DFT results

(0001) LaF3 surface, top La atom (originally bonded to 9 F) carrying 1 OCH3 (the surface has 1 F fewer), 1.33 nm^2 surface supercell / r2SCAN+rVV10 / Bader charge of the La atom 2.38 e / total Bader charge of the ligands -0.72 e / outward displacement Δz of the lanthanum atom 0.00 Å / shortest La–surface bond length 2.41 Å / number of unbroken bonds between the La atom and the surface 8